DFT results

We ran DFT (r2SCAN) on monoclinic In5Co2Ti2Zr2 [#10] and found that its logarithmic volume derivative of the magnetic moment is 3.37 and its bulk modulus (K) is 99.5 GPa.
We ran r²SCAN+rVV10 on monoclinic La6GeAs3S2 [#12] and found that its perceptual lightness L* is 61, its CIE 1976 a* coordinate is -1, its colour coordinate b* is -3 and its C* (CIELAB color) is 3.